Calculated properties

* zircon-type ZrSiO$_{4}$, pair made of substitutional aluminum on the silicon site and substitutional aluminum on the silicon site (Al$_{Si}$–Al$_{Si}$), charge -1, spin 1/2, about Cs symmetry, nucleus: O with 1 Al at 1.73 Å and 2 Zr at 2.05 to 2.20 Å, 2.78 Å from the atom with the most spin, mean of 2 alike: HSE (remark: this charge is never the stable one) smallest-magnitude principal value of the ¹⁷O hyperfine tensor 1.64 MHz, ¹⁷O A-tensor eigenvalue of intermediate magnitude 1.91 MHz, ¹⁷O principal hyperfine coupling constant (largest in magnitude) -16.5 MHz, core-polarisation term of the isotropic ¹⁷O HFCC 4.96 MHz
* CuAu-ordered GaAlAs$_{2}$, substitutional cerium on the gallium site (Ce$_{Ga}$), ordered phase of the alloy: r²SCAN unpaired electron count at charge +1 0.0, unpaired electron count at charge 0 1, Ce site-projected magnetic moment inside the PAW augmentation sphere, defect charge 0 0.96 μB
* tetragonal (P4mm) BaTiO$_{3}$(001) sandwiched between short-circuited Al(001) electrodes, 16 cation planes thick, ending in TiO2 below and BaO above, fcc Al strained to fit the film, started as one domain, polarized toward the top interface, polarity named as it started: r2SCAN+rVV10 (remark: not checked against measurements; the film split into two opposed domains, so its polarization and field are only means; an electrode reconstructed; carriers spilled into the film in r2SCAN+rVV10, so barriers and fields reflect a pinned band edge, not the interface; rough, as the potential in the film isn't linear) internal electric field along the film normal (positive along the polarization) -1.3 MV/cm
* HfO2 in Pca21, Lu on Hf's site, charge +1, spin 1, about C1 symmetry, nucleus: Hf with 7 O at 2.02 to 2.18 Å, 3.13 Å from the atom with the most spin: PBEsol on HSE06 geometries (remark: a lower, rearranged state exists; the electron may be partly the host's own; the isotropic part lacks core polarization) ¹⁷⁷Hf Fermi contact hyperfine interaction -10.9 MHz, ¹⁷⁷Hf anisotropic hyperfine parameter b (A∥ = a + 2b) 0.28 MHz
* a-Al$_{3}$O$_{3}$N, one triplet O2 molecule, site of lowest insertion energy in one supercell, nearest atom of the unperturbed glass 2.15 Å from its center, tightest contact O–Al 1.95 Å: r2SCAN+rVV10 (remark: not checked against measurements; a learned potential made the glass; bonds of the glass change; the search can miss sites where the gas takes an electron or reacts; the gas is partly an ion, which semilocal DFT favours; some of the gas's spin passes to the glass) E(host + dissolved gas) − E(host) − E(free gas) 0.98 eV, solution-energy zero-point correction ΔE$_{ZPE}$ 0.08 eV
* molybdenum (Mo) in Im-3m, ordered alloy with Sb substituting for 1 of 16 Mo atoms, Mo$_{15}$Sb (Pm-3m), neutral cell: RPBE mean lattice parameter ⟨a⟩ (host-cell basis) 3.193 Å
* germanium (Ge), pair made of an aluminum substitutional and a nitrogen substitutional (Al$_{Ge}$–N$_{Ge}$), at the measured lattice, charge -1, spin 1/2, about Cs symmetry, nucleus: Ge with 4 Ge at 2.44 to 2.45 Å, 2.45 Å from the atom with the most spin, mean of 2 alike: DD-PBE0 on HSE06 geometries (remark: this charge is never the stable one; the isotropic part lacks core polarization) ⁷³Ge Fermi contact hyperfine interaction -5.05 MHz, b(⁷³Ge) (hyperfine tensor with A∥ = a + 2b) -1.81 MHz
* isolated slab with 6 metal-atom layers built from bulk ferroelectric Pca21 HfO$_{2}$ in the (100) orientation, spontaneous polarization along c, 1×2 cell, bare surfaces, 1 Hf replaced by Ti per 51 Å² cell, dopants in the outermost cation plane: r2SCAN+rVV10 (remark: not checked against measurements) average change in bond vectors upon doping, cation layer 1 counted from the surface near the dopants 0.52 Å, average change in bond vectors upon doping, cation layer 2 counted from the surface near the dopants 0.23 Å, average change in bond vectors upon doping, cation layer 3 counted from the surface near the dopants 0.09 Å, average change in bond vectors upon doping, cation layer 4 counted from the surface near the dopants 0.02 Å, average change in bond vectors upon doping, cation layer 5 counted from the surface near the dopants 0.01 Å, average change in bond vectors upon doping, cation layer 6 counted from the surface near the dopants 0.01 Å
* thermal ALD of Ru on Ru(10-11) using Ru(DMPD)(EtCp) followed by HCOOH, doses: 10 Pa for 2 s then 100 Pa for 10 s, with 5 s purges, dmpd: 2,4-dimethylpentadienyl: a mean-field microkinetic model on rev-vdW-DF2 (worse than guessing on published processes) (remark: this model missed its lab check; the model has no sink for the precursor's carbon, so any that stays limits growth; self-limited growth) net Ru deposition per ALD cycle at 400 °C 0.51 atoms/nm²
* HCOOH(ad) → HCOO(ad) + H(ad) on Cp/Ir(111) (Cp precoverage 1.9 × 10¹⁴ cm⁻²), periodic surface cell of 1.61 square nanometres: optB88-vdW//rev-vdW-DF2 (remark: the same calculation in rev-vdW-DF2 missed its lab check on clean surfaces' barriers; the layer has a lower arrangement that the search missed) intrinsic activation energy of the surface step, from the adsorbed reactant 0.14 eV, activation energy of the reverse reaction from the separately adsorbed products 0.89 eV
* lutetium-doped Hf$_{0.5}$Zr$_{0.5}$O$_{2}$ in the polar Pca2_1 phase, Lu on 6.25% of cation sites with compensating V_O on 1.56% of O sites, Hf$_{15}$Zr$_{15}$Lu$_{2}$O$_{63}$ SQS (one configuration), (111) film strained biaxially by 0%, collective polarization reversal, anions crossing the cation planes, Pbcm-mediated: r²SCAN (remark: the same calculation in r2SCAN+rVV10 missed its lab check; real films switch at far lower fields) forward-switching intrinsic E$_{c}$, from the steepest gradient of the energy–polarization path 18.5 MV/cm, theoretical intrinsic coercivity from the steepest slope of the polarization-reversal path, backward 17.5 MV/cm
* monoclinic IGZO (InGaZnO$_{4}$) in P2/m, pair made of substitutional hafnium on the indium site and substitutional tungsten on the indium site (Hf$_{In}$–W$_{In}$), with cation order, pair on In (6×O, ⟨d⟩ = 2.19 Å) and In (6×O, ⟨d⟩ = 2.19 Å), m = 1 μB (q = +3), 2 μB (q = +2), metastable structure for q = +3: HISS (remark: the pair isn't bound at some charges; such values missed their lab check) photon energy of vertical emission on electron capture at charge +3, if radiative 0.28 eV, vertical excitation energy from the defect level to the CBM, initial charge state +2 2.36 eV, E$_{em}$^vert (h⁺ capture, initial q = +2) 1.69 eV, vertical optical ionization energy, hole to the valence band, initial charge state +3 3.76 eV
* a-In–Ga–Zn–O with cation ratio In:Ga:Zn = 2:1:3, O atom (bonded to 1 Ga and 3 Zn at 1.86 to 2.08 Å), melt-quench model no. 5, without defects: r²SCAN (remark: such values missed their lab check; a learned potential made the glass) nuclear quadrupole coupling constant C_Q of ¹⁷O -2.41 MHz, quadrupolar asymmetry 0.67
* hydrogenated amorphous silicon, with 10% H (modelled as H12Si108), reaction Si-H + HBr → Si-Br + H2 of one molecule with one Si-H bond, at one 1.49 Å bond picked for a low transition state, with the attacked Si bonded to H at 1.49, Si at 2.37, Si at 2.42 and Si at 2.48 Å, and the leaving H to 1 Si: transition-state theory on r2SCAN+rVV10 (remark: not checked against measurements; a learned potential made the glass; other bonds change too; the highest of 3 saddles; a higher saddle may lie on the way; the gap nearly closes, so one determinant may be unreliable; no tunnelling or back reaction) log10 of the frequency factor in s⁻¹ at 25 °C, zero-point term included 14.2, log10 of the rate constant in s⁻¹ from the pre-reaction complex at 400 °C 11.2, log10 of the frequency factor in s⁻¹ at 400 °C, zero-point term included 14.4, log10 of the rate constant in s⁻¹ from the pre-reaction complex at 900 °C 12.8, log10 of the frequency factor in s⁻¹ at 900 °C, zero-point term included 14.6
* a 6-atom Re cluster on monolayer MoSe2, lowest form found, unreacted with the surface: rev-vdW-DF2 (remark: the same calculation in r2SCAN+rVV10 missed its lab check) ΔE per atom relative to bulk metal 3.14 eV, per-atom atomisation energy of the adsorbed cluster into gas-phase atoms, leaving the clean slab 4.94 eV
* clean InP(110) surface with an adsorbed Zn_4 cluster, most stable cluster geometry obtained, surface reaction not included: GGA-PBEsol (remark: the same calculation in r2SCAN+rVV10 missed its lab check; the flat form isn't level) ΔE per atom relative to bulk metal 0.56 eV, per-atom atomisation energy of the adsorbed cluster into gas-phase atoms, leaving the clean slab 1.03 eV, energy to split into supported clusters of 2 and 2 atoms 0.24 eV